First-principles data

Within r2SCAN, ordered GaAs0.5Sb0.5(110) [I-42d, No. 122] (film 8.4 angstroms in thickness) is found to have a surface energy per unit area of 0.6 J/m2.
Within PET-MAD-S 1.6 (machine-learned potential), Au on the Pd site in Y3IrPd2Al3 [P31m, No. 157] (substituted fraction x = 1/6) is found to have an energy of substitution of 0.0 eV.
The (010) surface of WSi2C3 [Imm2] (14.3 Å film) was studied in HSE06, where its calculated electronic band gap equals 0.0 eV.
Fe on the Mn site in ordered Zr0.5Ti1.5Mn [P4/mmm, No. 123] (substituted fraction x = 1/8) was studied in HSE06 (remark: doubtful: it includes the strain energy of another functional's geometry), where its energy of substitution equals -1.0 eV.
A neutral S-on-Mg antisite in MgZn2SSe2 [I-4m2] (54-atom cell, from the pure elements) was studied in PBEsol, where its formation enthalpy equals 4.1 eV.
YTaN2O [Pnma, No. 62] was studied in MACE-MPA-0 (machine-learned potential), where its mean atomic volume equals 13 Å³ per atom.
Within PBEsol+DMFT, Sc2Ru3Ni [R-3m, No. 166] is found to have a largest lasting magnetic moment of any d shell in the paramagnetic regime of 0.135 μB, a largest instantaneous d-shell moment m_inst of 1.530 μB and a quasiparticle mass enhancement factor m*/mb of 1.196.
Mn on the Fe site (next to 4 Fe and 4 Si) in Fe3Si (triiron silicide) [Fm-3m, No. 225] (16.7% Mn substitution) was studied in r2SCAN (remark: doubtful: the cells may differ in a second way, such as a distortion that only some of them made, so their differences needn't come from the stated change), where its DOS within ~0.4 eV of EF equals 0.617 states/eV per atom, its DOS spin polarization near EF equals -28.74 % and its total magnetization of the cell equals 14.37 μB.
Within r2SCAN, SrHOCl(11-20) [P63mc, No. 186] (film 8.2 angstroms in thickness) is found to have an ionization potential of 6.1 eV.
A neutral Ta vacancy in Ti8Ta2C5 [P-1] (30-atom cell) was studied in vdW-DF2, where its DOS within ~0.4 eV of EF equals 0.670 states/eV per atom.
Within PET-OMAD-S (machine-learned potential), CsAgCdTe2 [I-4m2, No. 119] is found to have a heat of formation of -0.6 eV/atom.
Rh on the Nb site in NbO (niobium monoxide) [Pm-3m, No. 221] (substituted fraction x = 1/12) was studied in HSE06, where its DOS within ~0.4 eV of EF equals 0.271 states/eV per atom, its DOS spin polarization near EF equals 5.18 %, its total magnetization of the cell equals 1.371 μB and its largest local magnetic moment (spin contribution) equals 0.990 μB.
As measured, undoped ZnSe (wurtzite, P63mc) has a band gap of 2.83 eV. Within HSE06, Ag on the Zn site in wurtzite zinc selenide (substituted fraction x = 1/18) (remark: doubtful: the moment doesn't fit the electron count, so bands are partly filled on this k-mesh) is found to have a calculated largest energy gap near the Fermi level of 2.110 eV, a calculated energy gap between occupied and unoccupied states of 0.000 eV, a total magnetization of the cell of 0.748 μB and a largest local magnetic moment (spin contribution) of 0.093 μB.
Within PET-OMAD-S+D3(BJ) (machine-learned potential), Li8Ba2BiSb3 [Pm] is found to have a bulk elastic modulus of 32 GPa.
Within PBEsol, YAgSe2(001) [P212121, No. 19] (film 20.4 angstroms in thickness) is found to have a surface energy per unit area of 0.5 J/m2.
Within r2SCAN, a neutral Y vacancy defect (site 1 of 4) in Y6ScAlN8 [P2/m, No. 10] (32-atom simulation cell) is found to have an average outward relaxation of the first-neighbor shell around the defect of 0.119 Å and a greatest distance moved by any host atom of 0.440 Å.
Within PBEsol, Ru substituting for V in Y2V2O7 [Fd-3m] (1 in 8) (remark: doubtful: the cell isn't fully relaxed) is found to have an energy of substitution of 4.2 eV.
Zr2Ta3Ge4(010) [P21/c, No. 14] (film 13.9 angstroms in thickness) was studied in HSE12, where its electron work function equals 3.6 eV.
Mn2VS4 [C2/m] was studied in HSE06, where its net magnetic moment μ equals 1.6 μ_B/atom.
Within PBEsol, Ti on the Ta site in Ta2NbGa2 [P4/mbm, No. 127] (substituted fraction x = 1/12) is found to have a DOS within ~0.4 eV of EF of 0.410 states/eV per atom.
Fr8Hg2As3P [Pm] was studied in r2SCAN, where its conduction-band effective mass equals 0.24 m_e.
Within PET-OMAD-S (machine-learned potential), HfZr3Ti4N8 [R3m] is found to have a G_VRH of 146.7 GPa, an E_VRH of 368.0 GPa, a C11 of 434.1 GPa, a C12 of 137.3 GPa, a C13 of 178.2 GPa and a C33 of 388.8 GPa.
Within PBEsol, NbIrPb [F-43m, No. 216] is found to have a G_VRH of 58.65 GPa, an E_VRH of 158.2 GPa, a C11 of 254.2 GPa, a C12 of 134.7 GPa, a C44 of 57.92 GPa and a Hill-averaged Poisson ratio of 0.349.
Within HSE06, the (100) surface of Ga2BN3 [Imm2] (8.8 Å film) is found to have an ionization potential of 6.1 eV.